* e + RuO$_2$Br$_2$ → O + RuOBr$_2$+ + 2e (dissociative ionization, gas phase): r2SCAN-D4//ωB97X-D3(BJ) (remark: not checked against measurements) thermochemical onset at 0 K 13.41 eV
* the reaction CHNHCHC* → CCHNHC* + H* on Ni(111): RPBE//rev-vdW-DF2 activation energy (E$_a$) relative to the adsorbed reactant state 0.48 eV